interstitial-type O defect near the boundary of non-crystalline HfO2 on non-crystalline InGaZnO4 (interface 1, 0.0 Å deep in a-HfO2, charge +2 bonded to 2 O, charge -2 bonded to 1 Ga + 1 Hf + 1 Zn) was studied in HSE06 (remark: one site in one model; includes a wider rearrangement of the stack; the defect moves or rebonds away from this site; not converged with the cell's size; its depth differs with its charge; this method missed its lab check), where its Et − Ev (0/-2), a-InGaZnO4 equals 1.58 eV, its conduction band minimum of amorphous InGaZnO4 minus the (0/-2) charge transition level equals 1.05 eV, its Et − Ev (0/-2), a-HfO2 equals 1.31 eV and its conduction band minimum of amorphous HfO2 minus the (0/-2) charge transition level equals 4.24 eV.
Within TASK, interstitial-type O defect near the boundary of non-crystalline Al2O3 on non-crystalline InGaZnO4 (within amorphous InGaZnO4, 4.4 Å off interface 1, attached to 2 O in charge state q = +2, to 2 Ga and 1 Zn in charge state q = -2) (remark: one site in one model; one charge is only metastable; the glass itself may hold the carrier; includes a wider rearrangement of the stack; the defect moves or rebonds away from this site; its depth differs with its charge; the same calculation in HSE06 missed its lab check) is found to have an Et − Ev (+2/0), a-InGaZnO4 of -0.20 eV.